First-principles data

Ta substituting for one Cu atom in the first layer of the Cu(110) surface was studied in BEEF-vdW on rescaled rev-vdW-DF2 geometries (remark: the same calculation in rev-vdW-DF2 missed its lab check on pure metals), where its ΔE_sub (Ta from Ta(s), Cu to Cu(s)) equals 2.42 eV and its segregation energy relative to the equivalent site 3.7 Å below the surface (negative if this site is favored) equals 1.15 eV. As in place of one Rh atom 4.3 Å below the Al/Rh-terminated RhAl(110) surface was studied in r2SCAN+rVV10 on rescaled rev-vdW-DF2 geometries (remark: the same calculation in rev-vdW-DF2 missed its lab check on pure metals), where its E_subst for As replacing Rh, with μ(As) = E(AsH3, gas) − (3/2)E(H2, gas) and μ(Rh) = E(solid Rh) per atom equals 3.63 eV. Within rev-vdW-DF2, the O_Rh substitutional defect 0.5 Å beneath the Si-terminated MnP-type RhSi(011) surface (axes b < a < c, O relaxes off the site) (remark: this method missed its lab check on pure metals) is found to have an E_sub (O from H2O(g) − H2(g), Rh to Rh(s)) of 1.26 eV and a segregation energy relative to the equivalent site 3.3 Å below the surface (negative if this site is favored) of -1.13 eV. the O_Ni defect 1.7 Å beneath the Ni/Si-terminated (111) surface of NiSi (axes b < a < c, O relaxes off the site) was studied in RPBE on rescaled rev-vdW-DF2 geometries (remark: the same calculation in rev-vdW-DF2 missed its lab check on pure metals; metastable, as the impurity lies lower away from the site), where its substitution energy with O referenced to gas-phase H2O minus H2 and Ni to ferromagnetic bulk Ni equals 1.29 eV. Within r²SCAN, Cu on W's site in amorphous WN (mean over sites) (remark: not checked against measurements; a learned potential made the glass) is found to have an E_sub with μ_Cu and μ_W set to the bulk elements of 1.07 eV. substitutional Sb on one Si site 0.5 Å below the Si-terminated (112) surface of tetragonal MoSi2 was studied in r2SCAN+rVV10 on rescaled rev-vdW-DF2 geometries (remark: the same calculation in rev-vdW-DF2 missed its lab check on pure metals), where its E_subst for Sb replacing Si, with μ(Sb) = E(SbH3, gas) − (3/2)E(H2, gas) and μ(Si) = E(solid Si) per atom equals -1.45 eV and its segregation energy relative to the equivalent site 4.4 Å below the surface (negative if this site is favored) equals -1.92 eV. Within RPBE on rescaled rev-vdW-DF2 geometries, I_Ru in Ru(0001) (site depth 4.2 Å) (remark: the same calculation in rev-vdW-DF2 missed its lab check on pure metals) is found to have a substitutional formation energy E_f (μ_I from gaseous HI minus 1/2 H2, μ_Ru from bulk solid Ru) of 4.18 eV. I substituting for one Nb atom at a depth of 4.1 Å in Si-terminated NbSi2(10-12) (I relaxes off the site) was studied in RPBE on rescaled rev-vdW-DF2 geometries (remark: the same calculation in rev-vdW-DF2 missed its lab check on pure metals; a host atom moved far off its site), where its substitutional formation energy E_f (μ_I from gaseous HI minus 1/2 H2, μ_Nb from bulk solid Nb) equals 6.57 eV. Within BEEF-vdW on rescaled rev-vdW-DF2 geometries, Mo-doped stepped Rh(211) (one dopant atom on the Rh site 4.5 Å below the surface) (remark: the same calculation in rev-vdW-DF2 missed its lab check on pure metals) is found to have a ΔE_sub (Mo from Mo(s), Rh to Rh(s)) of -0.80 eV. Within BEEF-vdW on rescaled rev-vdW-DF2 geometries, Si in place of one Ti atom 1.1 Å below the Si/Ti-terminated Ti5Si3(0001) surface (remark: the same calculation in rev-vdW-DF2 missed its lab check on pure metals) is found to have a ΔE_sub (Si from Si(s), Ti to Ti(s)) of 1.74 eV and a segregation energy relative to the equivalent site 3.8 Å below the surface (negative if this site is favored) of 0.12 eV. Ti on Ta's site in amorphous Ta75Si25 (mean over sites) was studied in RPBE on r2SCAN geometries (remark: not checked against measurements; a learned potential made the glass), where its E_sub with μ_Ti and μ_Ta set to the bulk elements equals -0.28 eV. Within BEEF-vdW on rescaled rev-vdW-DF2 geometries, the δ-Ni2Si(100) slab in which one Ni atom 0.7 Å below the Ni-terminated surface is replaced by Si (axes b < a < c) (remark: the same calculation in rev-vdW-DF2 missed its lab check on pure metals; the clean slab may be magnetic) is found to have an E_f(Si_Ni) vs. solid Si and FM bulk Ni of 0.33 eV.